Calculated properties

Q: What does r2SCAN meta-GGA give for monolayer NbOBr$_{2}$ in the NbOI$_{2}$ structure (at +1% biaxial strain, in a form with the cell's two metals shifted opposite ways, on the polar form's lattice) (remark: not checked against measurements)?
A: The energy relative to the polar form is 11.93 meV per 8-atom cell.

Q: What does r2SCAN meta-GGA give for monolayer NbOCl$_{2}$ in the NbOI$_{2}$ structure (unpolarized state clamped to the polar lattice, -4% equibiaxial strain) (remark: not checked against measurements; it has no polar well)?
A: The energy relative to the polar form is 0.0 meV per 8-atom cell.